{"compound": "association equilibrium [Ru(C6H4O2)2(H2O)2]⁻ + C6H4O2²⁻ ⇌ [Ru(C6H4O2)3]³⁻ + 2 H2O in water", "system": "ligand, in any protonation state: catecholate", "method": "ωB97M-V/C-PCM//B3LYP-D4 with no outer waters", "remark": "the same calculation in ωB97M-V/SMD missed its lab check", "log K for binding at 25 °C": 24.1}
{"compound": "clean monoclinic HfO2(-111) surface", "system": "C atom (in C4H12HfN2; bonded to 3 H and N; one of 4 alike) of the adsorbed product of the step Hf(NMe2)3* → Hf(NMe2)2* + NMe2* (earlier: Hf(NMe2)4 dissociates at its bond to NMe2), adsorbed at a surface density of 0.76 × 10¹⁴ per cm²", "method": "r2SCAN+rVV10", "remark": "the product may have lower forms", "shortest C–H bond length [Å]": 1.08, "longest C-H bond distance [Å]": 1.10, "r(C-N) [Å]": 1.48, "height along the surface normal, measured from the adsorbate-free slab's topmost heavy atom [Å]": 1.9}
{"compound": "a-Ga-Zn-O (cation ratio Ga:Zn = 2:1)", "system": "Zn atom (neighbours O at 1.88, 1.93 and 1.94 Å; nearest metal Ga at 2.84 Å; 2.52 Å from the defect) at an O vacancy (charge +1; the missing O was bonded to 2 Ga and 1 Zn; nearest metals Ga at 1.9 Å, Zn at 2.5 Å, Zn at 2.9 Å, Ga at 3.2 Å and Ga at 3.5 Å)", "method": "r2SCAN", "remark": "a learned potential made the glass; this form is never the stable one in HSE06", "s-projected atomic spin population (PAW sphere) [electrons]": 0.006, "p-orbital spin population in the atom's PAW sphere [electrons]": 0.007, "d-projected spin population within the atomic PAW sphere [electrons]": 0.009}
{"compound": "amorphous In-Zn oxide (In:Zn = 1:3)", "system": "O atom (bonded to 2 In and 2 Zn at 1.92 to 2.10 Å), defect-free, quenched sample 5", "method": "r2SCAN", "remark": "such values missed their lab check; a learned potential made the glass", "¹⁷O C_Q [MHz]": 1.97, "quadrupolar asymmetry parameter η_Q": 0.52}
{"compound": "O vacancy decorated with 2 H atoms in the interfacial region of SiO2 on GaN(1-100)", "system": "0.7 Å into the a-SiO2 from interface 1", "method": "TASK", "remark": "one site in one model; shallow levels aren't counted; includes a wider rearrangement of the stack", "stable charge state at the VBM of GaN [e]": 2, "stable charge state at the CBM of GaN [e]": 0.00}
{"compound": "Ir(100) with adsorbed cyclo-CCCH2CH2CCCHCH", "method": "r2SCAN+rVV10//rev-vdW-DF2", "remark": "the same calculation in rev-vdW-DF2 missed its lab check", "formation energy relative to CH4(g) and H2(g) [eV]": 7.61}
{"compound": "Mg-Hf co-doped wurtzite AlN with 8.33% Mg and 8.33% Hf on the cation sites", "system": "(0001) film under -2% biaxial strain, one quasirandom Al40Mg4Hf4N48 supercell, lowest of the unconstrained polarization-reversal paths found, 48 f.u. reversed", "method": "r2SCAN", "remark": "not checked against measurements", "ferroelectric switching barrier [meV per formula unit]": 89.8}
{"compound": "Mg substituted for one Si atom 4.5 Å below the Si-terminated hexagonal MoSi2(10-11) surface", "method": "RPBE on rescaled rev-vdW-DF2 geometries", "remark": "the same calculation in rev-vdW-DF2 missed its lab check on pure metals", "formation energy of substitutional Mg on the Si site (referenced to the elemental solids) [eV]": 1.37}
{"compound": "formation of WO(N(CH3)2)F3 and SiH3F from WOF4 and SiH3N(CH3)2 by gas-phase ligand exchange", "method": "CCSD(T)//ωB97X-D3(BJ)", "remark": "not checked against measurements", "reaction enthalpy ΔH_r (298 K) [kJ mol⁻¹]": -65.2}
{"compound": "Sn-doped antipolar orthorhombic Pbca Hf0.5Zr0.5O2 with 6.25% of the cation sites occupied by Sn", "system": "film constrained in plane to the (001) net of the polar phase, biaxially strained by +2%, own lowest-energy orientation, alloy modeled by one Hf15Zr15Sn2O64 SQS", "method": "LDA", "remark": "not checked against measurements", "total energy relative to the ferroelectric orthorhombic (Pca2_1) film [meV per formula unit]": -20.6}
{"compound": "adsorbate-free InAs(001)-β2(2×4)", "system": "reaction Sb2(g) → Sb2* (adsorption of a growth species), 2.96 nm² simulation cell", "method": "rev-vdW-DF2//r2SCAN+rVV10", "remark": "not checked against measurements", "adsorption energy E_ads (negative if bound) [eV]": -1.60}
{"compound": "elementary step H2O* → OH* + H* on the Si-terminated (210) surface of HfSi (cell with b < c < a)", "method": "harmonic transition-state theory on rev-vdW-DF2", "remark": "this method missed its lab check on barriers", "log10(k_f/s⁻¹) at 200 °C": 8.2, "log10(k_f/s⁻¹) at 300 °C": 8.9, "log10(k_f/s⁻¹) at 400 °C": 9.4, "log10 of the reverse reaction rate per site in s⁻¹ at unit coverages and 300 °C": 3.0, "log10 of the reactive sticking coefficient at 300 °C": 0.0}
{"compound": "a shorted capacitor of polar (Pca21) Hf0.5Zr0.5O2 (001) between Ti-ended TiN(111) electrodes", "system": "8 cation planes thick, ordered alloy, rock-salt TiN strained to fit the film, abrupt single-domain model, polarization counted from cubic fluorite, with W in place of all the outermost cations and 1 O added for each outermost cation at its top interface, polarized away from the top interface", "method": "TASK on r2SCAN+rVV10 geometries", "remark": "not checked against measurements; the film became distorted at an interface; the reference film became distorted at an interface", "change in the top electron barrier on going from the stoichiometric to the off-stoichiometric interface [eV]": 1.47}
{"compound": "encounter complex for gas-phase conversion of PtCl2(CO)2 and Ga(CH3)3 into Pt(CH3)Cl(CO)2 and Ga(CH3)2Cl by ligand exchange", "system": "spin singlet", "method": "r2SCAN-D4//ωB97X-D3(BJ)", "remark": "not checked against measurements", "298 K enthalpy referenced to the isolated reactants [kJ mol⁻¹]": -31.2}
{"compound": "AbbA BccB CaaC polytype of 3-layer GaS", "system": "stacking listed bottom to top, anions in uppercase", "method": "rev-vdW-DF2", "remark": "not checked against measurements; this method probably binds layers somewhat too strongly", "binding energy per pair of adjacent layers [meV/Å^2]": 15.86}
{"compound": "tetragonal HfSiO4", "space_group": "I41/amd", "system": "Ti replacing Hf next to Al replacing Si, charge +2, spin 3/2, about C1 symmetry, nucleus: Ti with 7 O at 1.93 to 2.30 Å, part of the defect, 4.64 Å from the atom with the most spin", "method": "PBEsol on HSE06 geometries", "remark": "not checked against measurements; the sign means little, as η is near 1", "⁴⁷Ti quadrupolar coupling constant [MHz]": -36.5}
{"compound": "a free-standing (001) film of 6 cation layers cut from antipolar orthorhombic (Pbca) ZrO2", "system": "indexed on a 10.1 × 5.3 × 5.1 Å cell, bare, doped with 2 La for Zr and 1 O vacancy per 53 Å² cell, dopants in the outermost cation layer", "method": "one-shot HSE06 on r2SCAN+rVV10 orbitals and geometries", "remark": "not checked against measurements; the k-mesh can miss a band edge", "vacuum level on the side nearer the dopants minus the valence band edge energy [eV]": 6.49, "ionisation energy of the far face [eV]": 7.74, "E_vac − E_CBM at the surface near the dopants [eV]": 1.93, "χ (surface far from the dopants) [eV]": 3.17, "calculated band gap (counting any surface states) [eV]": 4.57}
{"compound": "substitutional Sn on an Ga site with added H near the amorphous HfO2/amorphous InGa3Zn2O8 interface", "system": "1.2 Å into the a-InGa3Zn2O8 from interface 1", "method": "r2SCAN", "remark": "one site in one model; shallow levels aren't counted; includes a wider rearrangement of the stack", "charge state stable throughout the band gap of amorphous InGa3Zn2O8 [e]": 2}
{"compound": "Al diffusion along the Ir(111)/N-terminated TiN(111) coincidence interface", "system": "16:13 heterointerface supercell, azimuthal angle 13.9°, misfit strain of 0.8% and 0.8% accommodated in TiN", "method": "PBEsol", "remark": "the same calculation in r2SCAN missed its lab check; an idealized interface", "total activation energy for diffusion along [-101] [eV]": 1.60, "total activation energy for diffusion along [1-21] [eV]": 1.60, "activation energy difference relative to bulk diffusion, along the easiest direction [eV]": -2.85, "lowest grain-boundary diffusion activation energy relative to bulk, including the segregation energy [eV]": -3.93}
{"compound": "oxygen vacancy near the interface of silicon (001) with Si4O5N2", "system": "0.8 Å into the amorphous Si4O5N2 from interface 1, total charge 0, reaction: among the atoms of Si-Si + HF, a step that breaks F-H and forms Si-F and Si-H", "method": "r2SCAN", "remark": "one path at one site in one model; a more direct path may be much lower; an end point may not be fully relaxed; may include a change elsewhere in the stack; the climb out of an intermediate well exceeds this barrier; more than one step, with one saddle converged; not checked against measurements", "forward activation energy [eV]": 0.14}
{"compound": "GeO2 on Ge(001)", "system": "Ge atom (bonded to 3 O at 1.75 to 1.77 Å and 1 Ge at 2.51 Å; 1.4 Å from the defect's centre; 2.9 Å into the amorphous GeO2 from the interface) at an O vacancy (charge 0; 1.5 Å into the amorphous GeO2 from the interface) in a stack", "method": "r2SCAN ΔSCF on HSE06 geometries", "remark": "atoms' shifts narrowly missed their lab check; one small model of the interface; includes this model's interface dipole", "ΔBE(Ge 2p) vs. the interior mean of defect-free Ge [eV]": 1.35}
{"compound": "reaction Co(CO)2* → Co(CO)* + CO* on Al/Co-terminated CoAl(110) precovered with 6.6 CO per nm²", "system": "periodic surface cell of 0.91 square nanometres", "method": "RPBE//rev-vdW-DF2", "E_a,rev (from separately adsorbed products) [eV]": 0.74, "TS energy shift, covered minus clean surface, gas-referenced [eV]": 1.56}
{"compound": "clean GaN(10-10)", "system": "Cl atom (in Cl4Si2; bonded to Si, and to Ga of the surface; one of 2 alike) of reacted Si2Cl6 (split into Cl4Si2 (on Ga and N) and 2 × Cl (on Ga)), adsorbed at a surface density of 1.01 × 10¹⁴ per cm²", "method": "HSE06 ΔSCF on r2SCAN+rVV10 geometries", "remark": "not checked against measurements; other products may be lower", "E_B(Cl 2p3/2) − E_B(Cl 2p3/2, Cl bonded to Si in Si2Cl6 gas) [eV]": -1.23}
{"compound": "water-induced Si-O bond cleavage of the Si(CH2OH)(OH)2-OSiH3 cluster (low-k film or silane monolayer model) in aqueous solution", "system": "extra explicit H2O: 3, medium: pure water, mechanism: associative", "method": "ωB97M-V/SMD//B3LYP-D4", "remark": "this method missed its lab check; in ωB97M-V/SMD it lies below a neighboring minimum, so is no barrier from that side", "Gibbs energy change at 25 °C on going from the separated reactants to transition state 1 (Si-O formation accompanied by 2 H transfers) [kJ mol⁻¹]": 79.1, "relative Gibbs energy of TS2 (Si-O cleavage and H transfer, 25 °C, separated reactants = 0) [kJ mol⁻¹]": 78.5}